Relaxed structures from a DFT study of interstitial H near the interface of amorphous La2O3 on amorphous SiO2

They can include metastable forms and reference structures, such as a clean host or a free molecule. Learned potentials proposed many of the starting structures, and made any amorphous part.

A periodic cell (HLa36O124Si35, charge -1), relaxed in r2SCAN:
196
Lattice="11 0 0 0 11 0 0 0 26.0342" pbc="T T T"
Si 1.349 3.885 0.053
La 4.853 10.431 0.108
O 5.685 8.077 0.26
O 0.925 8.183 0.349
La 1.291 0.866 0.498
O 7.368 10.823 0.575
O 9.933 0.413 0.83
La 8.696 2.987 0.789
O 2.704 3.326 0.827
O 0.094 3.287 0.879
La 10.305 6.418 0.919
O 2.957 10.446 1.115
La 2.8 7.004 1.395
O 6.095 3.24 1.513
O 8.763 4.95 2.195
O 5.335 10.53 2.437
O 9.481 8.211 2.538
La 7.22 8.948 2.461
O 0.909 6.086 2.578
La 6.425 5.316 2.741
O 8.577 2.034 2.846
O 1.253 0.953 2.937
O 4.066 5.67 2.912
La 9.997 0.044 3.326
La 2.648 3.769 3.344
La 6.325 1.506 3.421
O 2.756 8.275 3.381
La 3.075 10.611 3.519
O 6.358 7.454 3.997
O 4.035 2.149 4.053
La 0.159 7.539 4.207
La 9.508 3.87 4.317
O 7.876 10.213 4.319
O 6.913 4.068 4.508
O 0.908 3.618 4.888
O 0.352 9.815 4.851
La 4.01 7.103 4.952
O 9.997 1.602 5.086
O 3.531 4.858 5.577
O 9.975 5.819 5.629
O 6.348 1.461 5.72
La 1.142 1.447 5.838
O 1.802 7.304 6.032
O 2.954 10.688 6.031
La 7.431 8.53 6.068
La 5.331 3.498 6.175
La 8.399 1.054 6.643
La 1.406 5.091 6.752
O 5.236 8.171 6.846
La 1.28 9.341 7.054
O 8.731 3.259 7.458
O 10.674 0.215 7.648
O 7.296 10.23 7.586
O 1.468 2.777 7.728
O 9.039 8.015 7.715
La 4.837 10.508 7.723
La 8.836 5.669 7.804
O 6.25 5.051 8.038
O 5.011 2.042 8.231
O 10.924 5.25 8.611
O 2.796 9.651 8.661
O 2.902 5.423 8.828
La 4.807 6.847 9.032
La 10.549 2.737 9.163
La 9.389 9.884 9.174
La 3.177 2.98 9.343
La 6.947 3.05 9.283
O 8.533 1.335 9.593
O 5.202 9.182 9.813
O 8.648 4.455 10.195
La 1.163 6.074 10.447
O 0.11 8.453 10.524
H 10.724 0.623 10.698
O 1.169 3.636 10.696
O 2.802 1.208 10.847
La 2.801 9.825 10.891
O 6.177 6.601 11.114
O 3.213 7.276 11.141
O 8.507 9.863 11.392
O 4.289 3.813 11.469
O 6.635 2.404 11.608
La 6.378 8.905 11.692
La 8.807 1.21 11.989
La 8.085 5.346 12.158
Si 5.466 3.165 12.413
La 2.077 2.568 12.522
O 4.758 10.476 12.507
La 10.29 8.781 12.632
O 10.664 6.231 12.661
La 4.294 6.094 12.758
O 1.526 9.743 13.094
O 0.16 1.614 13.237
O 6.046 4.439 13.223
O 1.965 5.037 13.208
O 8.906 3.35 13.263
O 4.636 2.084 13.36
O 8.214 7.611 13.378
Si 4.694 0.484 13.736
Si 0.59 5.609 13.841
O 5.696 7.699 13.897
O 9.506 10.809 13.933
O 3.253 0.306 14.498
Si 10.595 0.833 14.533
Si 2.015 10.232 14.539
Si 7.145 7.752 14.596
O 6.019 0.334 14.683
O 10.769 4.514 14.739
Si 9.482 3.491 14.753
O 0.982 6.854 14.888
O 0.798 0.015 15.315
O 9.918 2.06 15.42
O 3.547 6.369 15.424
O 2.558 8.92 15.358
O 7.372 9.162 15.385
O 8.285 4.124 15.682
O 7.422 6.611 15.727
Si 2.252 7.386 15.726
Si 6.686 10.511 15.907
O 5.654 4.767 16.206
Si 7.253 5.151 16.371
Si 4.241 5.426 16.603
O 7.797 0.387 16.701
O 5.465 10.18 16.923
O 3.113 4.314 16.964
O 2.087 7.347 17.345
O 0.982 2.86 17.738
O 4.471 6.412 17.872
Si 8.283 1.144 18.032
O 7.616 5.169 17.971
O 9.894 1.306 18.154
O 7.578 2.595 18.166
Si 2.383 3.53 18.177
Si 3.316 7.427 18.413
Si 5.185 9.858 18.468
O 3.422 2.381 18.63
O 3.899 8.905 18.573
Si 10.761 2.533 18.76
O 9.776 3.82 18.905
Si 8.153 3.939 18.876
O 6.512 9.143 19.108
O 4.841 0.228 19.264
O 7.834 0.355 19.361
O 1.95 4.522 19.396
Si 3.77 1.306 19.784
O 2.824 6.929 19.843
Si 7.591 9.93 20.037
O 0.375 2.17 20.227
O 2.431 0.531 20.256
O 9.034 9.218 20.261
O 7.631 4.044 20.403
Si 2.488 5.521 20.547
O 4.402 2.162 21.009
Si 1.109 0.998 21.085
O 3.832 4.817 21.097
O 0.303 8.192 21.228
O 0.052 10.791 21.173
Si 10.246 9.41 21.345
O 6.827 10.174 21.43
O 1.469 5.92 21.753
Si 4.393 3.527 21.874
Si 7.454 3.799 21.985
Si 1.316 7.472 22.274
O 2.838 8.087 22.252
O 5.877 3.865 22.365
O 1.647 1.522 22.518
O 8 2.337 22.466
O 8.162 4.983 22.804
O 9.535 9.428 22.784
Si 6.282 10.098 22.916
O 4.73 9.683 23.084
O 3.5 3.312 23.206
Si 3.848 8.367 23.466
O 6.35 0.555 23.611
Si 2.452 2.163 23.779
O 4.877 7.181 23.82
O 0.807 7.76 23.775
O 7.148 9.021 23.751
Si 7.551 1.645 23.881
O 8.98 7.126 23.988
Si 8.732 8.701 23.958
Si 8.31 5.665 24.266
O 8.784 0.831 24.564
O 1.347 2.964 24.671
O 3.36 1.299 24.795
O 3.022 8.677 24.839
O 0.931 10.335 24.752
O 6.999 2.733 24.9
O 6.862 5.954 24.974
Si 1.313 8.823 24.971
O 9.214 4.891 25.302
Si 5.512 6.809 25.298
O 9.15 9.293 25.399
La 4.853 3.458 25.716
O 1.372 5.458 25.899
Si 8.806 10.825 25.891
O 4.55 5.742 26.025

A periodic cell (HLa36O124Si35, charge +1), relaxed in r2SCAN:
196
Lattice="11 0 0 0 11 0 0 0 26.0342" pbc="T T T"
Si 1.334 3.861 0.145
La 4.845 10.37 0.086
O 5.706 8.032 0.203
O 0.944 8.127 0.364
La 1.302 0.829 0.471
La 8.626 2.968 0.7
O 7.371 10.835 0.66
O 9.951 0.368 0.855
O 2.736 3.408 0.899
La 10.271 6.404 0.855
O 0.086 3.275 1.006
O 2.944 10.373 1.091
La 2.781 6.84 1.314
O 6.25 3.224 1.424
O 8.719 4.97 2.142
La 7.27 8.745 2.331
O 9.548 8.206 2.544
O 5.313 10.38 2.468
O 0.829 5.865 2.61
O 8.637 2.046 2.848
O 1.361 0.968 2.944
O 4.181 5.69 2.891
La 6.536 4.972 3.1
La 10.071 0.021 3.319
O 2.614 8.093 3.35
La 6.502 1.227 3.38
La 2.958 3.774 3.357
La 2.961 10.363 3.458
La 10.071 3.844 3.858
O 4.986 2.964 3.968
O 6.456 7.414 4.061
O 7.919 10.23 4.117
La 0.276 7.505 4.152
O 0.588 9.848 4.783
O 1.282 3.462 4.912
La 4.073 7.075 4.934
O 10.082 1.658 5.107
O 7.519 4.356 5.105
O 10.384 5.598 5.419
O 3.72 4.919 5.678
O 6.343 1.183 5.803
La 1.181 1.418 5.92
La 7.261 8.763 5.946
O 3.124 10.841 5.88
O 1.893 7.32 6.116
La 5.545 3.468 6.221
La 8.486 1.135 6.696
La 1.496 5.059 6.777
O 5.131 8.323 6.811
La 1.501 9.414 6.983
La 8.71 5.48 7.052
O 8.819 7.821 7.306
O 10.54 10.827 7.586
La 4.916 10.72 7.667
O 1.305 2.753 7.838
O 8.455 3.194 7.789
O 7.449 10.335 7.846
O 6.272 5.192 8.032
O 5.038 2.165 8.315
O 10.758 5.238 8.505
O 2.8 10.305 8.642
O 2.87 5.366 8.863
La 4.798 6.856 8.971
La 9.401 9.39 8.964
La 10.397 3.099 9.333
H 7.959 0.625 9.432
La 3.042 2.847 9.418
La 6.802 3.412 9.472
O 8.554 1.292 9.822
O 5.127 9.151 9.791
La 1.18 6.114 10.422
O 0.134 8.386 10.415
O 8.668 4.269 10.556
O 1.124 3.691 10.788
La 2.937 9.869 10.86
O 2.633 1.234 11.067
O 6.192 6.521 11.084
O 3.214 7.291 11.063
O 8.557 9.803 11.283
O 4.195 3.78 11.503
La 6.415 8.83 11.628
O 6.461 2.293 11.669
La 8.457 1.119 12.243
La 8.067 5.356 12.379
O 4.901 10.545 12.411
Si 5.345 3.131 12.473
La 10.289 8.76 12.591
La 1.949 2.614 12.67
La 4.262 6.103 12.736
O 10.634 6.276 12.685
O 10.959 1.398 12.977
O 1.579 9.616 13.007
O 5.974 4.411 13.233
O 1.962 5.11 13.156
O 8.766 3.228 13.348
O 8.207 7.711 13.373
O 4.534 2.076 13.456
Si 4.737 0.458 13.712
Si 0.58 5.613 13.828
O 5.703 7.7 13.844
O 9.416 10.684 13.993
Si 10.574 0.723 14.421
O 3.335 0.118 14.46
Si 2.057 10.108 14.458
O 6.11 0.33 14.613
O 10.801 4.383 14.578
Si 7.128 7.775 14.6
Si 9.49 3.409 14.768
O 0.938 6.749 14.973
O 0.846 10.982 15.139
O 10.022 1.979 15.341
O 2.519 8.811 15.328
O 3.548 6.293 15.415
O 7.296 9.124 15.482
O 7.454 6.533 15.607
O 8.377 4.098 15.743
Si 2.244 7.289 15.758
Si 6.692 10.544 15.925
O 5.697 4.726 16.196
Si 7.288 5.126 16.374
Si 4.273 5.367 16.604
O 7.83 0.41 16.688
O 5.437 10.331 16.922
O 3.156 4.249 16.971
O 2.115 7.273 17.371
O 0.981 2.873 17.763
O 4.515 6.373 17.85
Si 8.287 1.163 18.042
O 7.639 5.194 17.966
O 7.585 2.618 18.147
O 9.897 1.328 18.164
Si 2.397 3.516 18.204
Si 3.37 7.393 18.41
Si 5.177 9.889 18.449
O 3.928 8.886 18.484
O 3.402 2.354 18.69
Si 10.764 2.547 18.794
O 9.776 3.833 18.937
Si 8.155 3.954 18.881
O 6.525 9.171 19.042
O 4.804 0.196 19.325
O 7.816 0.381 19.365
O 1.98 4.552 19.387
Si 3.74 1.278 19.846
O 2.927 6.927 19.865
Si 7.576 9.941 20.018
O 2.4 0.51 20.325
O 0.374 2.181 20.26
O 9.02 9.246 20.272
O 7.593 4.042 20.391
Si 2.519 5.529 20.555
Si 1.083 1.008 21.14
O 4.372 2.127 21.077
O 3.828 4.79 21.14
O 0.278 8.21 21.238
O 0.009 10.819 21.248
Si 10.219 9.424 21.37
O 6.782 10.136 21.405
O 1.476 5.94 21.734
Si 4.385 3.504 21.918
Si 7.451 3.778 21.971
O 2.805 8.133 22.242
Si 1.299 7.482 22.265
O 8.027 2.316 22.436
O 5.881 3.825 22.391
O 1.623 1.546 22.575
O 8.172 4.966 22.779
O 9.508 9.398 22.814
Si 6.259 10.089 22.897
O 4.7 9.717 23.11
O 3.499 3.313 23.27
Si 3.836 8.375 23.439
O 6.364 0.545 23.591
O 4.895 7.2 23.741
Si 7.565 1.627 23.844
Si 2.449 2.165 23.83
O 0.798 7.725 23.784
O 7.113 9.018 23.754
Si 8.688 8.684 23.979
O 8.927 7.107 24.058
Si 8.274 5.625 24.249
O 8.771 0.829 24.609
O 3.357 1.288 24.845
O 7.011 2.737 24.838
O 1.343 2.917 24.78
O 3.027 8.629 24.841
O 0.923 10.287 24.784
O 6.798 5.853 24.926
Si 1.32 8.774 24.978
Si 5.487 6.782 25.222
O 9.19 4.855 25.287
O 9.086 9.272 25.436
La 4.915 3.486 25.689
O 1.3 5.427 25.909
O 4.444 5.748 25.883
Si 8.794 10.812 25.928

A periodic cell (HLa36O124Si35, net moment 1 μB), relaxed in r2SCAN:
196
Lattice="11 0 0 0 11 0 0 0 26.0342" pbc="T T T"
Si 1.309 3.93 0.071
La 4.882 10.475 0.071
O 5.649 8.123 0.259
O 0.861 8.234 0.284
La 1.297 0.883 0.426
O 7.362 10.845 0.553
O 9.913 0.487 0.81
La 8.666 3.02 0.83
O 0.052 3.31 0.883
O 2.673 3.401 0.853
La 10.265 6.489 0.925
O 2.97 10.416 1.067
La 2.757 7.151 1.326
O 5.949 3.358 1.555
O 8.719 4.984 2.237
O 5.336 10.663 2.449
O 9.517 8.335 2.512
La 7.263 9.109 2.544
O 0.867 6.163 2.596
La 6.351 5.455 2.748
O 1.207 0.961 2.815
O 8.42 2.024 2.91
O 4.034 5.87 2.905
La 10.054 0.134 3.254
La 2.602 4.084 3.32
O 2.584 8.348 3.319
La 6.154 1.723 3.402
La 3.039 10.601 3.453
O 6.354 7.569 3.987
La 0.213 7.692 4.203
O 3.608 2.254 4.333
La 9.413 4.069 4.345
O 6.749 4.087 4.476
O 8.082 10.128 4.491
O 0.872 3.944 4.906
O 0.548 10.037 4.877
O 10.152 1.784 4.962
La 3.997 7.392 5.007
La 1.316 1.7 5.529
O 3.641 5.106 5.619
O 9.411 6.133 5.58
O 6.271 1.462 5.678
O 3.466 9.979 5.824
O 1.716 7.412 6.045
La 7.601 8.241 6.072
La 8.431 0.94 6.294
La 5.27 3.556 6.267
La 1.629 5.18 6.888
O 5.459 7.944 6.918
La 1.499 9.602 7.041
O 8.758 3.037 7.508
O 7.477 10.244 7.545
O 1.616 2.693 7.564
La 5.038 10.443 7.58
O 10.585 0.222 7.729
La 8.841 5.566 7.95
O 6.362 4.877 8.06
O 8.774 7.841 8.124
O 5.149 1.946 8.258
O 0.003 5.016 8.621
O 2.902 10.756 8.614
O 3.074 5.082 8.842
La 10.62 2.567 8.963
La 4.912 6.619 9.018
La 9.242 9.889 9.128
La 3.151 2.32 9.345
La 7.062 2.869 9.266
H 0.666 8.334 9.748
O 5.101 9.057 9.746
O 8.873 1.276 10.027
O 8.575 4.46 10.188
La 1.437 5.617 10.461
O 0.283 8.876 10.489
O 1.212 3.297 10.673
La 2.936 9.718 10.773
O 6.213 6.501 11.121
O 3.277 7.08 11.123
O 2.762 0.975 11.206
O 4.154 3.657 11.486
O 8.571 9.755 11.454
O 6.532 2.267 11.556
La 6.422 8.763 11.625
La 8.554 1.09 12.241
La 8.089 5.288 12.155
Si 5.388 3.065 12.37
O 4.926 10.419 12.405
O 10.671 6.221 12.6
La 2.04 2.45 12.66
La 10.301 8.726 12.74
La 4.323 6.008 12.791
O 10.998 1.348 13.018
O 6.024 4.338 13.142
O 1.931 4.968 13.114
O 1.604 9.579 13.062
O 8.846 3.278 13.281
O 4.657 1.99 13.397
O 8.242 7.599 13.392
Si 4.801 0.378 13.67
Si 0.58 5.568 13.776
O 5.728 7.671 13.865
O 9.538 10.588 14.106
O 3.408 0.098 14.46
Si 10.637 0.706 14.471
Si 2.115 10.11 14.481
O 6.173 0.243 14.576
O 10.77 4.447 14.648
Si 7.16 7.709 14.604
Si 9.491 3.421 14.741
O 0.987 6.776 14.849
O 0.952 0.037 15.192
O 10.019 1.986 15.322
O 3.55 6.268 15.389
O 2.564 8.819 15.374
O 7.364 9.065 15.485
O 8.332 4.024 15.729
O 7.447 6.499 15.655
Si 2.256 7.283 15.712
Si 6.737 10.482 15.9
O 5.674 4.686 16.174
Si 7.271 5.072 16.362
Si 4.263 5.346 16.584
O 7.835 0.387 16.68
O 3.136 4.237 16.947
O 5.472 10.272 16.893
O 2.094 7.227 17.326
O 0.959 2.867 17.727
O 4.5 6.356 17.829
Si 8.276 1.139 18.035
O 7.607 5.148 17.96
O 9.884 1.313 18.148
O 7.562 2.585 18.189
Si 2.372 3.509 18.176
Si 3.347 7.381 18.364
O 3.906 8.874 18.436
Si 5.17 9.863 18.418
O 3.377 2.349 18.665
Si 10.75 2.538 18.763
O 9.76 3.819 18.922
Si 8.139 3.934 18.893
O 6.494 9.14 19.058
O 4.793 0.187 19.271
O 7.811 0.343 19.351
O 1.948 4.549 19.355
Si 3.741 1.273 19.812
O 2.892 6.933 19.822
Si 7.566 9.909 20.01
O 0.378 2.175 20.22
O 9.015 9.21 20.23
O 2.408 0.503 20.308
O 7.613 4.076 20.415
Si 2.507 5.53 20.511
O 4.397 2.134 21.026
Si 1.077 1.001 21.103
O 3.838 4.796 21.051
O 0.308 8.217 21.169
O -0.001 10.813 21.189
Si 10.223 9.408 21.317
O 6.797 10.131 21.407
O 1.487 5.945 21.709
Si 4.381 3.52 21.858
Si 7.433 3.844 21.998
Si 1.319 7.499 22.218
O 2.837 8.125 22.215
O 5.854 3.869 22.379
O 1.601 1.557 22.532
O 8 2.401 22.498
O 8.111 5.041 22.828
O 9.508 9.378 22.753
Si 6.27 10.122 22.901
O 4.713 9.728 23.098
O 3.465 3.351 23.184
Si 3.832 8.401 23.442
O 6.345 0.592 23.568
O 0.785 7.78 23.713
Si 2.421 2.213 23.771
O 4.874 7.225 23.8
O 7.131 9.068 23.772
Si 7.53 1.683 23.889
Si 8.711 8.722 23.968
O 8.932 7.146 24.085
Si 8.253 5.683 24.308
O 8.774 0.869 24.546
O 1.334 3.019 24.683
O 0.917 10.369 24.683
O 3.337 1.356 24.793
O 2.984 8.684 24.807
Si 1.276 8.851 24.901
O 6.957 2.724 24.953
O 6.793 5.946 25.009
O 9.147 4.897 25.346
Si 5.466 6.857 25.295
O 9.169 9.348 25.381
La 4.801 3.545 25.677
O 1.308 5.507 25.93
Si 8.8 10.868 25.868
O 4.462 5.817 26.006

A periodic cell (HLa36O124Si35, charge -1), relaxed in r2SCAN:
196
Lattice="11 0 0 0 11 0 0 0 26.0342" pbc="T T T"
O 4.546 5.752 0.027
Si 1.337 3.888 0.069
La 4.836 10.445 0.091
O 5.68 8.095 0.261
O 0.883 8.178 0.363
La 1.282 0.868 0.486
O 7.351 10.836 0.557
O 9.914 0.431 0.817
La 8.681 2.986 0.844
O 2.691 3.313 0.832
O 0.081 3.29 0.894
La 10.288 6.4 1.003
O 2.95 10.444 1.101
La 2.772 7.022 1.418
O 6.063 3.221 1.515
O 8.732 4.928 2.268
La 7.201 8.956 2.422
O 5.327 10.531 2.434
O 9.457 8.224 2.586
O 0.89 6.105 2.651
La 6.374 5.293 2.756
O 1.237 0.928 2.914
O 8.524 1.985 2.88
O 4.021 5.665 2.928
La 10.015 0.012 3.3
La 6.288 1.507 3.425
La 2.576 3.793 3.354
O 2.749 8.284 3.39
La 3.051 10.586 3.522
O 6.359 7.45 3.953
O 3.997 2.205 4.137
La 0.092 7.52 4.323
O 7.872 10.17 4.368
La 9.417 3.864 4.471
O 6.81 4.006 4.514
O 0.874 3.599 4.924
O 0.341 9.829 4.89
La 3.96 7.102 4.976
O 10.03 1.551 5.058
O 3.481 4.868 5.597
O 6.323 1.384 5.747
O 9.953 5.786 5.666
La 1.161 1.422 5.848
La 7.471 8.434 5.961
O 2.957 10.646 5.987
La 5.213 3.4 6.146
O 1.779 7.309 6.111
La 8.436 0.898 6.53
La 1.371 5.061 6.784
O 5.269 8.1 6.785
La 1.127 9.35 7.14
O 9.431 8.185 7.344
O 8.761 3.094 7.439
O 7.317 10.108 7.621
La 4.791 10.428 7.609
O 10.601 0.224 7.735
O 1.478 2.736 7.737
O 6.274 4.989 8.076
O 4.956 1.944 8.223
La 8.855 5.927 8.155
O 10.942 5.259 8.681
O 2.735 9.884 8.675
O 2.913 5.245 8.866
La 4.804 6.688 9.001
La 10.48 2.713 9.121
La 6.989 2.952 9.112
La 9.114 9.65 9.139
La 3.148 2.808 9.396
O 5.157 9.043 9.738
O 8.694 1.292 9.902
O 8.666 4.323 10.076
O 8.416 7.428 10.105
H 0.35 8.704 10.366
La 1.262 5.842 10.529
O 1.136 3.499 10.732
La 3.037 9.758 10.874
O 2.736 1.129 11.019
O 5.916 6.419 11.116
O 3.106 7.238 11.113
O 6.478 2.539 11.438
La 6.58 8.675 11.477
O 8.626 9.948 11.523
O 4.054 3.808 11.574
La 8.046 5.456 11.885
La 8.427 1.206 12.141
O 5.211 10.58 12.279
Si 5.363 3.232 12.374
La 2.004 2.494 12.614
O 10.672 6.313 12.615
La 10.198 8.781 12.739
La 4.242 6.106 12.791
O 10.89 1.438 12.863
O 1.523 9.624 13.012
O 8.803 3.452 13.177
O 5.976 4.478 13.184
O 1.879 5.012 13.198
O 4.696 2.063 13.348
O 8.21 7.612 13.413
Si 4.905 0.452 13.572
Si 0.532 5.649 13.822
O 5.686 7.762 13.812
O 9.575 10.632 14.133
O 3.473 0.05 14.235
Si 10.607 0.831 14.352
Si 2.092 10.21 14.387
O 6.178 0.357 14.613
Si 7.096 7.755 14.587
Si 9.396 3.543 14.656
O 10.66 4.587 14.696
O 0.94 6.868 14.89
O 1.034 0.309 15.013
O 9.954 2.095 15.198
O 3.508 6.416 15.425
O 2.446 8.963 15.384
O 7.329 9.118 15.454
O 8.218 4.064 15.677
O 7.332 6.572 15.685
Si 2.198 7.415 15.736
Si 6.71 10.524 15.898
O 5.585 4.743 16.19
Si 7.189 5.118 16.339
Si 4.195 5.443 16.591
O 7.809 0.378 16.73
O 3.05 4.347 16.939
O 5.428 10.286 16.873
O 2.056 7.365 17.356
O 0.941 2.91 17.741
O 7.555 5.16 17.941
O 4.444 6.419 17.863
Si 8.266 1.159 18.056
O 9.875 1.352 18.126
O 7.536 2.597 18.19
Si 2.347 3.571 18.171
Si 3.305 7.454 18.402
Si 5.164 9.915 18.413
O 3.898 8.933 18.51
O 3.387 2.421 18.617
Si 10.724 2.577 18.762
O 9.728 3.854 18.908
Si 8.102 3.958 18.876
O 6.505 9.207 19.034
O 4.803 0.262 19.242
O 7.85 0.386 19.407
O 1.938 4.572 19.389
Si 3.738 1.342 19.769
O 2.834 6.975 19.848
Si 7.564 9.941 20.027
O 2.396 0.572 20.246
O 0.335 2.205 20.227
O 9.002 9.22 20.264
O 7.593 4.084 20.407
Si 2.486 5.563 20.542
O 4.378 2.194 20.993
Si 1.072 1.028 21.078
O 3.827 4.851 21.091
O 0.29 8.222 21.228
O 0.016 10.817 21.157
Si 10.221 9.429 21.341
O 6.756 10.127 21.407
O 1.46 5.949 21.743
Si 4.373 3.554 21.868
Si 7.433 3.819 21.991
Si 1.298 7.496 22.277
O 2.82 8.111 22.267
O 5.855 3.879 22.377
O 1.608 1.545 22.515
O 7.98 2.354 22.458
O 8.151 4.982 22.829
O 9.518 9.441 22.784
Si 6.259 10.096 22.914
O 4.709 9.69 23.136
O 3.467 3.337 23.191
Si 3.823 8.369 23.492
O 6.343 0.564 23.581
O 7.135 9.028 23.748
Si 2.424 2.189 23.77
O 4.847 7.177 23.838
O 0.781 7.759 23.779
Si 7.539 1.655 23.873
O 8.962 7.131 23.986
Si 8.718 8.706 23.958
Si 8.298 5.673 24.289
O 8.774 0.831 24.541
O 1.328 2.991 24.673
O 3.336 1.319 24.777
O 0.909 10.327 24.758
O 6.989 2.728 24.91
O 2.991 8.662 24.864
O 6.842 5.961 24.98
Si 1.281 8.814 24.985
O 9.188 4.911 25.348
Si 5.497 6.817 25.314
O 9.132 9.302 25.399
La 4.839 3.468 25.711
Si 8.791 10.839 25.875
O 1.361 5.465 25.95

A periodic cell (HLa36O124Si35, charge +1), relaxed in HSE06:
196
Lattice="11 0 0 0 11 0 0 0 26.0342" pbc="T T T"
La 4.928 10.469 0.032
Si 1.362 3.876 0.08
O 5.673 8.13 0.268
O 0.946 8.193 0.284
La 1.343 0.838 0.448
O 7.416 10.806 0.571
O 9.967 0.437 0.845
La 8.74 3 0.811
O 2.735 3.35 0.847
O 0.123 3.238 0.904
La 10.341 6.468 0.902
O 3.041 10.412 1.065
La 2.814 7.146 1.365
O 6.035 3.387 1.567
O 8.836 4.949 2.232
O 5.399 10.689 2.427
La 7.268 9.085 2.523
O 0.96 6.192 2.576
O 9.485 8.25 2.552
La 6.491 5.441 2.759
O 1.276 0.817 2.906
O 8.526 2.036 2.924
O 4.14 5.845 2.927
La 10.089 0.062 3.296
La 2.725 4.038 3.268
La 6.247 1.724 3.361
O 2.753 8.354 3.392
La 3.19 10.605 3.413
O 6.39 7.568 4.041
O 3.797 2.271 4.208
La 0.139 7.558 4.238
La 9.6 3.939 4.258
O 6.841 4.149 4.504
O 7.974 10.197 4.457
O 0.991 3.843 4.799
O 0.214 9.777 4.948
O 10.252 1.694 5.023
La 4.005 7.22 4.97
La 1.476 1.66 5.527
O 6.339 1.549 5.647
O 3.582 5.027 5.615
O 9.871 5.855 5.645
O 3.014 10.673 5.951
O 1.756 7.404 6.133
La 7.437 8.457 6.085
La 5.311 3.562 6.196
La 8.439 0.991 6.275
La 1.477 5.159 6.788
O 5.278 8.177 6.866
La 1.272 9.535 7.032
O 8.737 3.04 7.55
O 7.345 10.339 7.542
O 1.587 2.724 7.6
La 4.83 10.518 7.63
La 8.816 5.571 7.838
O 10.503 0.196 7.868
O 6.271 4.938 8.044
O 8.793 7.896 7.968
O 5.045 1.978 8.255
O 10.943 5.154 8.614
O 2.805 9.971 8.679
O 2.949 5.277 8.856
La 10.603 2.583 8.981
La 4.861 6.733 9.055
La 9.048 9.96 9.113
La 7.032 2.917 9.242
La 3.185 2.813 9.342
H 10.375 7.734 9.624
O 5.221 9.108 9.815
O 8.827 1.342 10.053
O 8.487 4.547 10.129
O 10.901 8.197 10.293
La 1.264 5.802 10.481
O 1.146 3.457 10.648
O 2.742 1.131 10.945
La 3.06 9.797 10.865
O 6.121 6.54 11.122
O 3.204 7.202 11.086
O 8.538 9.788 11.448
O 4.139 3.767 11.502
O 6.521 2.398 11.554
La 6.427 8.78 11.705
La 8.02 5.287 12.129
La 8.516 1.146 12.248
Si 5.364 3.147 12.387
O 4.981 10.522 12.404
La 1.999 2.489 12.546
O 10.61 6.215 12.656
La 10.2 8.689 12.7
La 4.257 6.061 12.771
O 10.998 1.392 12.992
O 1.497 9.605 12.963
O 1.896 5.003 13.083
O 5.972 4.415 13.172
O 8.828 3.323 13.264
O 4.61 2.051 13.371
O 8.187 7.596 13.395
Si 4.766 0.449 13.682
Si 0.556 5.563 13.802
O 5.69 7.662 13.878
O 9.508 10.615 14.006
O 3.307 0.128 14.324
Si 10.604 0.716 14.422
Si 2.038 10.106 14.393
Si 7.117 7.717 14.626
O 6.07 0.318 14.658
Si 9.471 3.437 14.731
O 10.783 4.411 14.657
O 0.969 6.754 14.879
O 0.887 10.997 15.146
O 2.547 8.806 15.231
O 9.957 1.973 15.275
O 3.536 6.269 15.387
O 7.316 9.12 15.424
O 8.324 4.069 15.708
O 7.429 6.546 15.703
Si 2.252 7.297 15.695
Si 6.69 10.509 15.931
O 5.679 4.716 16.199
Si 7.273 5.1 16.387
Si 4.26 5.365 16.594
O 7.809 0.398 16.689
O 5.46 10.24 16.938
O 3.144 4.256 16.97
O 2.11 7.325 17.304
O 0.985 2.856 17.738
O 4.49 6.397 17.816
Si 8.292 1.142 18.038
O 7.635 5.145 17.976
O 9.899 1.321 18.122
O 7.584 2.586 18.211
Si 2.399 3.489 18.186
Si 3.341 7.408 18.374
O 3.919 8.885 18.523
Si 5.192 9.857 18.476
O 3.415 2.323 18.632
Si 10.77 2.527 18.767
O 9.788 3.812 18.927
Si 8.17 3.932 18.91
O 6.525 9.133 19.087
O 4.838 0.193 19.312
O 7.858 0.327 19.347
O 1.988 4.491 19.397
Si 3.771 1.282 19.812
O 2.856 6.906 19.799
Si 7.619 9.899 20.015
O 0.383 2.149 20.224
O 9.066 9.2 20.227
O 2.439 0.516 20.305
O 7.661 4.072 20.437
Si 2.522 5.512 20.525
O 4.406 2.168 21.013
Si 1.109 0.995 21.107
O 3.864 4.824 21.093
O 0.36 8.208 21.172
O 0.048 10.796 21.204
Si 10.273 9.393 21.314
O 6.871 10.134 21.418
O 1.507 5.931 21.724
Si 4.408 3.532 21.87
Si 7.466 3.839 22.017
Si 1.367 7.488 22.218
O 2.893 8.092 22.212
O 5.887 3.863 22.383
O 1.644 1.545 22.535
O 8.028 2.399 22.532
O 9.557 9.351 22.749
O 8.135 5.033 22.857
Si 6.334 10.095 22.901
O 4.777 9.702 23.087
O 3.514 3.33 23.208
Si 3.889 8.381 23.43
O 6.41 0.551 23.6
O 0.846 7.783 23.715
Si 2.47 2.184 23.778
O 4.924 7.211 23.811
O 7.186 9.033 23.767
Si 7.568 1.67 23.915
Si 8.766 8.702 23.966
O 8.992 7.129 24.112
Si 8.289 5.678 24.328
O 8.822 0.89 24.598
O 1.375 2.971 24.697
O 0.972 10.351 24.733
O 3.383 1.329 24.8
O 3.047 8.688 24.793
Si 1.346 8.834 24.906
O 6.977 2.695 24.983
O 6.842 5.959 25.047
Si 5.504 6.86 25.309
O 9.179 4.887 25.368
O 9.221 9.341 25.372
La 4.857 3.558 25.694
Si 8.852 10.847 25.887
O 1.35 5.451 25.96
O 4.498 5.821 26.017
